At the r²SCAN ΔSCF level, nitrogen on the silicon site in beta-Si3N4 (charge +1, atom: N with 4 N at 1.51 to 1.54 Å, part of the defect) (remark: such values missed their lab check) shows a N 1s binding energy minus its site-averaged value in the defect-free lattice of 8.21 eV, a N 1s initial-state CLS vs. site-averaged N in the defect-free host of 9.17 eV and a core-hole screening component of the N 1s XPS chemical shift with respect to the mean over nitrogen sites in the defect-free crystal of -0.96 eV.
At the r²SCAN+rVV10 level, Mo(CO)6 adsorbed on a full inhibitor layer of 1,2,4-triazole (bound by triazole → C2H3N3*; 2.6 per nm²) on clean Mo(110) surface (1.54 nm² periodic slab model) shows a shortest distance from the molecule's O to an inhibitor's H of 2.48 Å, a Mo height of the precursor above the pristine layer's top heavy atom of 3.5 Å and a net Bader charge on the adsorbed molecule of -0.06 e.
At the ωB97M-V//ωB97X-D3(BJ) level, gaseous CHCl (name: chloromethylene) (remark: a ground state's spin is unsure) shows a C 2p character of the orbital vacated on vertical ionization of 51 %, a Cl 3p character of the orbital vacated on vertical ionization of 24 %, a C 2s character of the orbital vacated on vertical ionization of 18 % and a root-mean-square (RMS) radius of the orbital from which the electron is removed in vertical ionization of 1.4 Å.
At the CCSD(T)//ωB97X-D3(BJ) level, gaseous HF (name: hydrogen fluoride) shows a vertical ionization energy of 16.17 eV.
At the PBE0-D3(BJ)/SMD//B3LYP-D4 level, HCl-induced splitting of Si(OH)F2-OSiH3 (SiO2 model cluster) at its Si–O bond under aqueous conditions (3 more waters included explicitly, 1 mol dm⁻³ etchant with its components already associated, proceeds associatively) (remark: this method missed its lab check) shows a maximum Gibbs energy rise from the reactants or any minimum to a later transition state at 25 °C of 89.3 kJ/mol and a log10 k (Eyring, per bond, k in s⁻¹, 25 °C, 1 M preassociated etchant) of -2.9.
At the HSE06 level, interstitial H near the interface of amorphous HfO2 on amorphous In3GaZn2O8 (1.7 Å into the amorphous HfO2 from interface 1, bonded to 1 O at charge +1, bonded to 1 In + 1 Zn at charge -1) (remark: one site in one model) shows a net spin polarization N↑ − N↓ in charge state +1 of 0.00 μ_B, a nearest-neighbour distance of the H atom (H–O), q = +1 of 0.970 Å and an IAO charge of the H atom, charge state +1 of 0.38 e.
At the ωB97X-D3(BJ) level, gaseous Rh(thd)(CO)2⁻ (doublet, anion of: dicarbonyl(2,2,6,6-tetramethyl-3,5-heptanedionato)rhodium) shows a central atom–ligand distance d(Rh–O) of 2.249 Å, a central atom–ligand distance d(Rh–C) of 1.846 Å, a C–Rh–C angle of 93 °, a minimum C-Rh-O angle of 97 °, a maximum bond angle θ(C-Rh-O) of 159 ° and an O–Rh–O angle of 79 °.
According to r²SCAN on r²SCAN+rVV10 geometries, a B atom (bonded to 3 Br, and to O of the surface) of intact adsorbed BBr3 on hydroxylated (0001) surface of α-Al2O3 with a bridging OH density of 15.3 nm⁻² (surface coverage 0.73 nm⁻²) (remark: a bond of the surface opens) has a Bader effective charge of boron in the ground state of 1.81 e, a Bader charge of B with the core hole (hole charge included) of 0.62 e and a Bader electron gain ΔN of the adsorbate in response to core ionization (overestimates the transferred charge) of 0.43.
At the r²SCAN + transition-state theory with a kT/h prefactor level, an O vacancy near the interface of Si4O5N2 on Si(001) (0.3 Å into the amorphous Si4O5N2 from interface 1, total charge 0, reaction: Si-Si + HF → Si-F + H-Si) (remark: one path at one site in one model; not checked against measurements) shows a log10(k_reverse [s⁻¹]) at 125 °C, incl. ZPE of -20.0 and a log10(k_reverse [s⁻¹]) at 400 °C, incl. ZPE of -6.3.
At the CCSD(T)//ωB97X-D3(BJ) level, gas-phase CHF2⁺ production via e⁻ + CHF2CHF → CHF2⁺ + CHF + 2e⁻ (parent molecule: 1,2,2-trifluoroethyl radical) (remark: not checked against measurements) shows a thermochemical reaction threshold ΔE(0 K) of 12.36 eV.
According to ωB97X-D3(BJ), gaseous RhO(OH)2 (name: dihydroxooxorhodium) has a zero-point energy EZP of 0.836 eV, a lowest normal-mode frequency (harmonic) of 182 1/cm and a maximum harmonic wavenumber ν̃_max of 3824 1/cm.
At the scalar-relativistic Hartree-Fock level, an isolated pair of neutral S and Mo atoms (lowest electronic state found, relative to the separate atoms) (remark: not checked against measurements) shows an interatomic potential energy U(r) at r = 0.2 Å of 12046.7 eV, an interatomic potential energy U(r) at r = 0.25 Å of 7375.3 eV, an interatomic potential energy U(r) at r = 0.3 Å of 4843.7 eV, an interatomic potential energy U(r) at r = 0.35 Å of 3377.0 eV, an interatomic potential energy U(r) at r = 0.4 Å of 2407.9 eV and an interatomic potential energy U(r) at r = 0.45 Å of 1714.5 eV.
At the PBEsol on HSE06 geometries level, aluminum incorporated on the hafnium sublattice in ordered Hf0.5Zr0.5O2 (Pc) (ferroelectric orthorhombic phase with alternating (001) planes of Hf and Zr, q = 0, S = 1/2, near-C1 symmetry) (remark: a lower, rearranged state exists) shows an integrated spin density summed over all Al sites of -0.01 electrons, an integrated spin density summed over all Hf sites of -0.01 electrons, an integrated spin density summed over all O sites of 1.03 electrons and an integrated spin density summed over all Zr sites of -0.01 electrons.
According to r²SCAN+rVV10, o-HfO2 (Pca2₁, polar) with 6.25% of O sites vacant and uncompensated (Pbcm-mediated uniform switching, O displaced through the metal planes, Hf32O60 supercell, no external stress) (remark: not checked against measurements) has a ferroelectric switching barrier of 114.7 meV per formula unit, an energy of the polarization-reversed state with respect to the starting state, for a fixed dopant arrangement of 0.0 meV per formula unit and a switched charge density along c divided by two (Ps) of 65.7 μC/cm².
According to r²SCAN ΔSCF on r²SCAN+rVV10 geometries, a surface W atom (bonded to 10 W, and to Ru of the adsorbate; 0.1 Å above the adsorbate-free surface's top heavy atom) beside intact adsorbed RuCp2 on clean W(110) surface (surface coverage 0.88 nm⁻²) (remark: its lab check passed, but had no case like this; partly dissociated, with a bond stretched by over 18%) has a W 4f7/2 BE (vs. EF, one-point calibration to experiment) of 31.29 eV, a W 4f7/2 relative binding energy (substrate line set to zero) of -0.10 eV, an initial-state contribution to the substrate-referenced tungsten 4f7/2 binding-energy shift of 0.05 eV and a screening component of the substrate-referenced tungsten 4f7/2 binding-energy shift of -0.15 eV.
According to ωB97M-V/SMD//B3LYP-D4 with no outer waters and a literature proton hydration energy, the aqueous half-reaction [Ru(C4H4O6)(H2O)4]⁺ + e⁻ ⇌ [Ru(C4H4O6)(H2O)3] + H2O (ligand, in any protonation state: L-tartrate) (remark: this method missed its lab check; the method's mean absolute error on like measurements is 0.49 V) has a standard half-cell reduction potential versus SHE of 0.40 V.